DFT results

compound, symmetry, case, theory, result
tetragonal RbCsZnO₂, I4mm, -, evGW0@r2SCAN, calculated VBM–CBM gap 4.4 eV
orthorhombic Cs₂PbBrI₃, Immm, -0.8% (001) biaxial strain, HSE06, calculated min. direct gap 2.420 eV
Ga2AlAs3, Cmc21, -, PBEsol, electron band mass 0.06 m_e
Ca3La2, R-3m, at 8 GPa, PBEsol, atomic volume 29 Å³ per atom